Computed values

With r2SCAN, we obtain for CaYAuSn (F-43m) an optical absorption per unit volume of a small spherical particle in water between 400 and 700 nm of 17 μm²/μm³ and an optical absorption per unit volume of a small spherical particle in water between 700 and 1350 nm of 7.1 μm²/μm³.
Calculations on trigonal Ge3Te2Se (P3m1, no. 156) with HSE06 yield a theoretical bandgap of 0.74 eV.